DFT results

r²SCAN gives a (110)-oriented HfPdNi surface (#107) (9.3 Å thick) a mean NN distance of 2.562 Å, a vertical distance between the film's topmost and bottommost nuclei of 6.922 Å and a minimum atomic pair distance r_min of 2.517 Å. PET-OMAD-S (machine-learned potential) gives a neutral gold monovacancy in Ca2PdAu (#123) (supercell size: 32 atoms, reference: pure elements) a formation enthalpy of 1.30 eV.